First-principles data

compound, symmetry, system, functional, remark, result
CuHgSe2, I-42d, -, DFT-HSE06, -, theoretical Eg 0.00 eV
InAsTe₃, Cmc2₁, -, rev-vdW-DF2, -, net magnetization 0.00 Bohr magnetons per atom
dititanium carbide (Ti₂C), R3̄m, (101̄4) face, DFT-r2SCAN, -, E_surf 2.04 J/m²
CaGe(BO₃)₂, R3̄, -, DFT-HSE06, -, theoretical Eg 6.66 eV
Ba2SrSeO6, Fm-3m, -, DFT-HSE06, -, theoretical lowest direct bandgap 4.67 eV
RhSbS, P2₁3, -, r2SCAN+rVV10, -, energy liberated on incorporation of O₂ 3.80 eV per molecule; gravimetric O₂ uptake in the first step 12.5 %
Ca₂AuSi₂ (calcium gold silicide), C2/m, -, DFT-r2SCAN, -, cell volume per atom 22.3 A^3/atom
NbGaGe (niobium gallium germanide), Cmcm, -, DFT-r2SCAN, -, formation energy -0.35 eV/atom
EuGe3, P63/mmc, -, DFT-r2SCAN, -, formation energy -0.36 eV/atom
Ni3Sn-type Mn₃Sn, -, -, PBEsol+DMFT at 600 K with a fixed double counting, -, "proportion of states on the magnetic ions at the poorer edge of the DMFT band gap, defined as 0 if the gap is absent or set by a broad band 0.00 %; site-averaged persistent magnetic moment μ_Mn in DMFT 3.45 μ_B"
UZr3Tc4, Pmmm, (111) surface, DFT-r2SCAN, -, E_surf 2.11 J/m²
intermetallic Ni₂Ga, P6₃/mmc, "(112̄0) face, no spin", DFT-r2SCAN, -, E_surf 1.82 J/m²
L10 PtCd, -, -, r2SCAN+rVV10, -, density 15.20 g/cm^3; E_hull (compound itself excluded from the hull) -66 meV per atom; atomization energy per atom 4.10 eV/atom; density of states at the Fermi level 0.26 per eV per atom
Y₁₂Co₆Ge (yttrium cobalt germanide), Im3̄, -, "PBEsol+DMFT at 600 K with a fixed double counting, paramagnetic", -, band gap of the paramagnetic state from DMFT 0.0 eV; highest DMFT-calculated instantaneous local moment along the quantization axis 1.42 μ_B; largest screened local moment along one axis from paramagnetic DMFT 0.13 μ_B
AgZnInTe3, C2221, -, DFT-HSE06, -, theoretical Eg 1.27 eV
V₃Se₂ (vanadium selenide), I4/mmm, -, r2SCAN+rVV10, -, density 6.08 g/cm^3; E_hull (compound itself excluded from the hull) 210 meV per atom; atomization energy per atom 4.68 eV/atom; density of states at the Fermi level 0.45 per eV per atom
TiNiSb, F-43m, (110) surface, DFT-r2SCAN, -, E_surf 1.13 J/m²
strontium peroxide (SrO₂), I4/mmm, -, r2SCAN+rVV10, -, modulus of rigidity 52 GPa; Young's modulus E 130 GPa
ScTaN₂ (scandium tantalum nitride), P6₃/mmc, (0001) face, DFT-r2SCAN, -, work function φ 3.47 eV
sinoite (disilicon dinitride oxide), -, (010) face, r2SCAN+rVV10, -, E_surf 2.42 J/m²
MnZn2Ga, P4/mmm, -, "r2SCAN+DMFT at 600 K with a fixed double counting, paramagnetic", -, band gap of the paramagnetic state from DMFT 0.0 eV; highest DMFT-calculated instantaneous local moment along the quantization axis 2.88 μ_B; DMFT persistent local moment 2.47 μ_B
GeSi7, R3m, (01-18) surface, DFT-r2SCAN, may be polar, E_surf 1.55 J/m²
chalcopyrite MgSnAs2, I-42d, pair: Mg Sn, "PET-MAD scaled to r2SCAN, in a cluster expansion on structures that the potential relaxed and DFT didn't", -, "order–disorder transition temperature from an MLIP-based cluster expansion scaled to DFT 1450 K; temperature of complete disorder from a cluster expansion fitted to a machine-learned potential and scaled to DFT 1490 K; antisite fraction at 1000 K (MLIP cluster expansion scaled to DFT) 0.0 %; ordering energy ΔE_ord (CE of a machine-learned interatomic potential, with scaling to DFT) 84 meV per atom"
CsSn₂(AsO₄)₃, R3̄c, -, DFT-r2SCAN, -, modulus of rigidity 44 GPa; Young's modulus E 115 GPa
Sb, I-43m, -, "diffusion Monte Carlo on cohesion (with LDA's fixed nodes, against r2SCAN+rVV10)", -, cohesive energy correction ΔE_coh from diffusion quantum Monte Carlo -0.16 eV/atom
intermetallic V₇W, R3̄m, (101̄1) face, DFT-r2SCAN, -, E_surf 2.54 J/m²
full-Heusler Co₂FeAl, -, -, "PBEsol+DMFT at 600 K with a fixed double counting, paramagnetic", -, band gap of the paramagnetic state from DMFT 0.0 eV; highest DMFT-calculated instantaneous local moment along the quantization axis 2.78 μ_B; largest screened local moment along one axis from paramagnetic DMFT 2.57 μ_B
TiIrGe (titanium iridium germanide), Ima2, -, DFT-r2SCAN, -, cell volume per atom 15.1 A^3/atom
Cd2OS, I-42d, -, r2SCAN+U, -, density 5.59 g/cm^3; E_hull (compound itself excluded from the hull) 72 meV per atom
phosphorus (P), C2/m, (201̄) face, r2SCAN+rVV10, perhaps lowered by a distortion, E_surf 0.14 J/m²
ZrTa3C4, R-3m, -, DFT-r2SCAN, -, formation energy -0.79 eV/atom
CaB₂C₂, I4/mcm, -, DFT-HSE06, -, theoretical lowest direct bandgap 1.66 eV; density 2.70 g/cm^3; E_hull (compound itself excluded from the hull) -61 meV per atom